1. methylated amorphous SiO2 as a model for SiOCH, with 2.8 Si–CH3 nm⁻² and 1.4 OH nm⁻², reaction O-[C3H9Si]* + Cu(hfac)2 → O-Cu(hfac)* + [C3H9Si]hfac (Cu(hfac)2 = bis(hexafluoroacetylacetonato)copper) at a full inhibitor layer of (dimethylamino)trimethylsilane (bound by SiMe3(NMe2) + H* → SiC3H9* + C2H7N; 0.7 per nm²), 1.45 nm² cell: ωB97M-V//r2SCAN+rVV10 (remark: not checked against measurements; an unconfirmed saddle; one patch of a glass that a learned potential made; the slab may have a lower form) apparent barrier (transition state vs. separated reactants) 0.85 eV
2. clean (110) surface of tungsten, reaction C6H5* + H2O → C6H6 + OH* at a full inhibitor layer of C6H6 (bound by C6H6 → C6H5* + ½ H2; 2.7 per nm²), 1.48 nm² cell, gas at 10 Pa: transition-state theory on optB88-vdW//r2SCAN+rVV10 (remark: r2SCAN+rVV10 missed its lab check on layers' densities and losses; includes a rearrangement of the surface) Arrhenius E_a of the reaction from the adsorbed state at 250 °C 0.02 eV, log10 of the rate constant from the adsorbed state in s⁻¹ at 250 °C 12.6